Calculated properties

Formula & Space group & Case & Method & Remark & γ_surf [J/m²] \\
\hline
(331)-oriented vacancy-ordered double perovskite Cs2TeBr6 surface & - & - & r2SCAN+rVV10 & - & 0.2 \\
(201)-oriented BeH2 surface & P42/mnm, #136 & - & r2SCAN & - & 0.1 \\
(0001)-oriented Ta6Mg3O11 surface & P-3m1, #164 & - & r2SCAN & may be polar & 1.6 \\
(110)-oriented Al2CdO4 surface & Pnma, #62 & - & r2SCAN & - & 1.7 \\
BePtO3 & R-3c & (01-12) surface & r2SCAN & - & 1.8 \\
(11-20)-oriented TaLuPb2O6 surface & R3, #146 & - & r2SCAN & - & 1.0 \\
(001)-oriented GeSiB2As4O13 surface & P1, #1 & - & r2SCAN & may be polar & 0.6 \\
(11-23)-oriented RhScO3 surface & R3c, #161 & - & r2SCAN+rVV10 & may be polar & 2.1 \\